Computed values

Al3Hf (space group I4/mmm), O on Al's site, the 2b Al site, D022 structure; DFT (r2SCAN) (remark: not checked against measurements); E_f − E_f,min for O sites, Al-rich limit bounded by zero native defect formation energy: 1.88 eV; E_f − E_f,min for O sites, Hf-rich limit bounded by zero native defect formation energy: 0.37 eV; formation energy relative to the most stable O site, at the midpoint of the chemical potential range: 0.77 eV
gaseous InCl3, name: indium trichloride; ωB97M-V//ωB97X-D3(BJ); In-centred 5s character of the orbital holding the additional electron in the structurally relaxed anion: 40 %; Cl-centred 3p character of the orbital holding the additional electron in the structurally relaxed anion: 32 %; In-centred 5p character of the orbital holding the additional electron in the structurally relaxed anion: 20 %; fraction of the excess-electron orbital not spanned by the occupied free-atom shells at the anion equilibrium geometry: 6 %; r.m.s. radius of the attached electron's orbital in the geometry-optimised anion: 2.1 angstrom
glassy SiO₂, one NH3 molecule, transition state at a single cell's bottleneck: centre to nearest atom of the empty glass 2.2 Å, ring composition 12 Si and 12 O, shortest guest–glass separation H···O 2.10 Å; r²SCAN+rVV10 (remark: a learned potential made the glass; a lower path may be missing); highest harmonic vibrational wavenumber of the guest in the rigid glass: 3690 1/cm; harmonic vibrational frequency of the guest's 2nd highest mode with the glass atoms frozen: 3620 1/cm; rigid-host harmonic frequency ω of guest mode 3 (in descending order of frequency): 3510 1/cm; 4th highest guest harmonic frequency in the frozen-host approximation: 1660 1/cm; 5th highest guest harmonic frequency in the frozen-host approximation: 1640 1/cm; 6th highest guest harmonic frequency in the frozen-host approximation: 1100 1/cm
oxygen interstitial (O_i) in a-InGaZnO₄ quenched at a rate of 3 K/ps, site hosting a peroxide anion at net defect charge 0, cation–O distances 2.05 Å (Zn), 2.24 and 2.26 Å (both In) for one atom, 2.13 and 2.17 Å (both In) for the other; hybrid DFT (HSE06) (remark: a learned potential made the glass; not checked against measurements, and a related check on crystals missed; one site in one model; includes a lasting rearrangement of the glass); (2-/0) CTL above the VBM: 1.71 eV
a single Ru adatom on two layers of pseudomorphic Ru on Pt(111); RPBE (remark: the same calculation in r2SCAN+rVV10 missed its lab check on metal adatoms; the added element's arrangement is assumed); adatom binding energy relative to the free atom (negative = bound): -4.861 eV
monoclinic HfO2(010) between TiN(001) electrodes, O atom (bonded to 3 Hf at 2.06 to 2.16 Å; 4.4 Å into the monoclinic HfO2(010) from the electrode's outer plane) in a stack; r²SCAN ΔSCF (remark: atoms' shifts narrowly missed their lab check; one small model of the interface; the stack has a lower, rebuilt form; the oxide's binding energies are probably too high); O 1s binding energy relative to the Fermi level, calibrated to one measured line: 531.46 eV
baddeleyite-type HfO₂, Al–Si defect pair (AlHf–SiHf), net charge -1 e; DFT (r2SCAN) (remark: such values missed their lab check); initial-state O 1s core-level binding energy shift relative to the pristine crystal for an atom 0.9 Å from the defect center: 0.16 eV; initial-state O 1s core-level binding energy shift relative to the pristine crystal for an atom 1.8 Å from the defect center: -0.43 eV; initial-state O 1s core-level binding energy shift relative to the pristine crystal for an atom 2.3 Å from the defect center: -0.46 eV; initial-state O 1s core-level binding energy shift relative to the pristine crystal for an atom 2.5 Å from the defect center: 0.35 eV; O 1s ΔBE (initial state, defective minus perfect crystal, 2-atom average at 2.6 Å from the defect center): -0.50 eV; initial-state O 1s core-level binding energy shift relative to the pristine crystal for an atom 2.9 Å from the defect center: -0.42 eV
Al(CH₃CH(CH₂)CH₃)2* on Al-terminated Al₃Ta(110); optB88-vdW//rev-vdW-DF2 (remark: the same calculation in rev-vdW-DF2 missed its lab check; some starts fell apart, so it may be short-lived); formation energy relative to Al(s), CH₄(g) and H₂(g): 4.04 eV
SiCl₄ on clean TiC(100), adsorbed as the whole molecule, 0.82 per square nanometre; vdW-DF2; minimum Si-C distance between adsorbate Si and surface C: 1.84 angstrom
Ti2Sn3 (space group Cmce), r2SCAN structure, axes a < c < b; r²SCAN with spin–orbit coupling + Boltzmann transport with a constant relaxation time (remark: the same calculation in r2SCAN missed its lab check on Hall coefficients for a constant mean free path; the mean Hall coefficient's sign depends on the scattering that is assumed; so anisotropic that a polycrystal's value can lie far from the mean); ordinary low-field Hall coefficient RH for B ∥ a at 295 K (negative for electrons): -2.12 ×10⁻¹⁰ m³/C; ordinary low-field Hall coefficient RH for B ∥ b at 295 K (negative for electrons): -4.56 ×10⁻¹⁰ m³/C; ordinary Hall resistivity per unit field ρH/B at 295 K for weak B along c (negative for electron-like conduction): -14.5 ×10⁻¹⁰ m³/C; 295 K ordinary Hall coeff. (low field, avg. over directions, − for electrons, + for holes): -7.06 ×10⁻¹⁰ m³/C
rutile TiO2, (111) film strained 50% of the way to the lattice of IrO2, space group C2/m, the ideal rutile cell's axes a ≤ b; DFT-PBEsol (remark: not checked against measurements); a: 4.573 angstrom; unit-cell dimension b: 4.573 angstrom; unit-cell dimension c: 2.956 angstrom; formula unit volume Vfu: 30.91 Å3; largest cell-angle deviation Δθ_max from 90°: 1.0 deg
gas-phase dissociative electron attachment e⁻ + HfCp2H → HfCp2 + H⁻; B2GP-PLYP-D3(BJ)//ωB97X-D3(BJ) (remark: not checked against measurements; a ground state's spin is unsure); Eth (thermochemical, 0 K): 2.82 eV